- wurtzite GaN, iron–nitrogen complex (Fe$_{\mathrm{Ga}}$–N$_{\mathrm{i}}$), charge -1, spin 3/2, about Cs symmetry, nucleus: Ga with 5 N at 1.92 to 2.03 Å, 3.17 Å from the atom with the most spin: DFT-HSE06 ⁶⁹Ga quadrupole coupling constant 28.8 MHz, asymmetry of the EFG tensor 0.15, Voronoi spin population of the atom 0.004 electrons, s-orbital spin population in the atom's PAW sphere 0.003 electrons, p-orbital spin population in the atom's PAW sphere 0.005 electrons, N$_d$↑ − N$_d$↓ in the atom's PAW sphere -0.003 electrons